Computed values

[r²SCAN+rVV10] α-cristobalite SiO2(101) with 4.9 single silanols per nm², gain peak (mostly the antisymmetric deformation of CH3 bonded to O) in the infrared difference spectrum (after less before, reacting groups only, field normal to the surface, 20 cm-1 line width) of the step O-HfCl3* + MeOH → O-HfCl2(OMe)* + HCl (earlier: HfCl4 binds at O-H and loses Cl as HCl), 1.6 nm² cell (remark: such values missed their lab check in r2SCAN+rVV10; the product may have lower forms): ν̃_harm = 1486 cm^-1